1. NaSc(SO4)2 [R3]: r²SCAN+rVV10 (remark: without LO-TO splitting) maximum zone-center phonon frequency (no LO-TO splitting) 1327 1/cm